Within DFT-PBEsol, Pb7S3SeTe3 in R3m (-3% biaxial strain in the (10-10) plane) is found to have an energy relative to the unstrained cell of 13.80 meV/atom and a mean in-plane stress, positive in tension of -2.497 GPa.

Cs2TlCl5 in I4mm (+0.75% uniaxial strain along [110]) was studied in DFT-HSE06, where its calculated smallest direct gap equals 3.707 eV, its hole mass (harmonic mean over directions) equals 2.784 m_e, its energy relative to the unstrained cell equals 0.002 meV/atom and its uniaxial stress, positive in tension equals 0.039 GPa.

Within HSEsol, BaMn2Pb2 in I4/mmm is found to have a calculated band gap of 0.00 eV.

Within MS-PBEl, SnNi₄Nd in #65 is found to have a density of states within about 0.2 eV of the Fermi level of 0.757 states/eV per atom, a spin polarisation near the Fermi level of 7.16 % and a largest spin moment on one atom of 2.763 μB.